DFT results

V3PaO6 (R3, No. 146) by r2SCAN => shear modulus G 68 GPa, modulus of elasticity 180 GPa
rock-salt barium monotelluride (Fm-3m, No. 225) by HSE06 => calculated direct gap E_g^dir 2.75 eV
Ca5Si2N6 (C2/c, No. 15) by r²SCANh => calculated band gap 3.3 eV
Cd2As2O7 (C2/c) by GW (G0W0 from r²SCAN) => calculated band gap 4.5 eV
Rh3LaSi2 (Imma, No. 74) by r2SCAN => V/N 16 Å³/atom
IrMo3 (111) (Pm-3n, No. 223) by LDA => surface formation energy 3.4 J m⁻²
Li3P11 (Cm, No. 8) by r²SCAN+rVV10 => D_calc 2.11 g/cc, energy above the lowest-energy combination of other phases -9 meV atom⁻¹, cohesive energy 3.45 eV per atom
In3Pt2 (P-3m1, No. 164) by r2SCAN => formation enthalpy -0.6 eV per atom
V2Ho2O7 pyrochlore by r²SCAN+U+rVV10 => incompressibility 222 GPa
Pt3NiLaB (P6/mmm, No. 191) by r2SCAN => net magnetization 0.0 μB/atom
BiFe2O (I4_1/amd, No. 141) by r2SCAN => maximum spin polarization of the current over all directions 18 %, maximal altermagnetic spin-splitting energy 0.85 eV, avg. altermagnetic splitting ΔE_avg 0.227 eV, energy of the lowest non-altermagnetic order relative to the lowest altermagnetic order 44.1 meV per magnetic atom
Zn2CdMgTe4 (I-42m, No. 121) by r2SCAN => V/N 31 Å³/atom